Ag2GeTe2Se (Cmc21)
functional: r2SCAN+rVV10
bulk modulus B_0: 48 GPa

FrPbF3 (R3c)
functional: DFT (r2SCAN)
conduction-band effective mass: 0.81 m0

Sr3In2Ga2 (C2/m)
functional: DFT (r2SCAN)
electronic density of states at the Fermi level N(E_F): 0.36 per eV per atom

La2PdZnAs2O2 (P-4m2)
functional: DFT (r2SCAN)
E_form: -2.0 eV per atom